wurtzite GaN, B-on-Ga substitution next to a Ca-on-Ga substitution, charge 0, spin 1/2, about Cs symmetry, nucleus: Ga with 4 N at 1.95 Å, 3.46 Å from the atom with the most spin
functional: hybrid DFT (HSE06)
remark: the isotropic part lacks core polarization
Fermi contact term for ⁶⁹Ga: -8.88 MHz
anisotropic part (A∥ − a$_{iso}$)/2 of the ⁶⁹Ga hyperfine interaction: 0.48 MHz